Simulation summary

Within LDA, BaSrZr2O6 (Imm2) (remark: doubtful: it includes the strain energy of another functional's geometry) is found to have an E_mix (ref. SrZrO3 and BaZrO3, both Imma) of 9.975 meV per atom.